First-principles data

Calculations on In5As4P (space group P2_1) with r2SCAN yield a density of 5.39 g/cm³, an energy above competing phases of 9 meV/atom and a cohesive energy of 3.06 eV/atom.

With r2SCAN, we obtain for Ga2Mg2O3 (space group R-3m) a density of 4.40 g/cm³, an energy above competing phases of 276 meV/atom and a cohesive energy of 4.45 eV/atom.